Computed values

ωB97X-D3(BJ) gives gaseous InCl3(OMe2) (name: trichloro(dimethyl ether)indium) a shortest centre–ligand In–Cl bond distance of 2.309 angstrom, a max. central atom-ligand distance d(In-Cl) of 2.320 angstrom, an In–O interatomic distance of 2.237 angstrom, a smallest Cl–In–Cl bond angle of 117 degrees, a largest ∠Cl–In–Cl of 120 degrees and a smallest angle between In–Cl and In–O bonds at the same In atom of 95 degrees. ωB97X-D3(BJ) gives gaseous InCl2(PH3)⁻ (singlet, anion of: dichloro(phosphine)indium) a shortest centre–ligand In–Cl bond distance of 2.563 angstrom, a max. central atom-ligand distance d(In-Cl) of 2.579 angstrom, an In–P interatomic distance of 3.312 angstrom, a θ(Cl–In–Cl) of 97 degrees, a smallest angle between In–Cl and In–P bonds at the same In atom of 67 degrees and a widest Cl–In–P angle of 75 degrees. ωB97X-D3(BJ) predicts that gaseous InCl2(OCH2CF3) (name: dichloro(2,2,2-trifluoroethoxo)indium) has a shortest centre–ligand In–Cl bond distance of 2.280 angstrom, a max. central atom-ligand distance d(In-Cl) of 2.294 angstrom, an In–O interatomic distance of 1.989 angstrom, a θ(Cl–In–Cl) of 123 degrees, a smallest angle between In–Cl and In–O bonds at the same In atom of 117 degrees and a widest Cl–In–O angle of 120 degrees. ωB97X-D3(BJ) predicts that gaseous InCl2(dmae)⁻ (doublet, anion of: dichloro(2-dimethylaminoethoxo)indium) has a shortest centre–ligand In–Cl bond distance of 2.509 angstrom, a max. central atom-ligand distance d(In-Cl) of 2.565 angstrom, an In–O interatomic distance of 2.123 angstrom, an In–N interatomic distance of 2.453 angstrom, a θ(Cl–In–Cl) of 111 degrees and a smallest angle between In–Cl and In–N bonds at the same In atom of 83 degrees. PBE0-D3(BJ) gives gaseous InCl3(thf) (thf: tetrahydrofuran) a shortest centre–ligand In–Cl bond length of 2.319 angstrom, a r_max(In–Cl), central atom to ligand of 2.335 angstrom, a distance from the central In to the ligand O atom of 2.225 angstrom, an IAO partial charge of the central In atom of 1.00 e and a QTAIM charge on the central In of 1.71 e. ωB97X-D3(BJ) gives gaseous InCl2(OH) (name: dichloro(hydroxo)indium) a shortest centre–ligand In–Cl bond distance of 2.282 angstrom, a max. central atom-ligand distance d(In-Cl) of 2.297 angstrom, an In–O interatomic distance of 1.958 angstrom, a θ(Cl–In–Cl) of 120 degrees and a Cl-In-O bond angle of 120 degrees.